## HfCs2Br4Cl2 [#12]
r2SCAN+rVV10 results
calculated band gap: 3.71 eV

## C2H12Cl4N4O2OsS2 [P-4]
r2SCAN+rVV10 results
electrons per atom (filled shells, Os 5d): 6.3
band centre from the valence band top (filled shells, Os 5d): -2.84 eV
electrons per atom (filled shells, C 2p): 1.9
band centre from the valence band top (filled shells, C 2p): -6.51 eV
electrons per atom (filled shells, O 2p): 5.0
band centre from the valence band top (filled shells, O 2p): -4.64 eV

## SrIr6In12 [R-3m]
r2SCAN results
reflectance (450 nm): 47 %
reflectance (550 nm): 49 %
reflectance (633 nm): 52 %
reflectance (650 nm): 52 %

## LaZn4Ge3 [P4/mmm]
r2SCAN results
interband ε2 (3 eV): 18
interband ε2 (5 eV): 7.5

## Bi2MgYbRb2 [#115]
r2SCAN+rVV10 results
electron mass (in the ab plane): 0.42 m_e
electron mass (along c): 0.51 m_e

## SnAu4Ag2Ca [#166]
r2SCAN results
electrons per atom (filled shells, Sn 5p): 3.0
band centre from the Fermi level (filled shells, Sn 5p): -4.00 eV

## SnCuDy [#194]
r2SCAN results
electrons per atom (filled shells, Sn 5p): 3.3
band centre from the Fermi level (filled shells, Sn 5p): -2.60 eV

## MgCuAcSe3 [#11]
r2SCAN results
energy above hull: 16 meV/atom
cohesive energy: 4.30 eV/atom
density: 6.32 g/cm³
formation energy with spin-orbit coupling: -1.507 eV/atom